## Au2Ti (space group No. 139)
PBEsol results
net magnetic moment μ: 0.09 μB/atom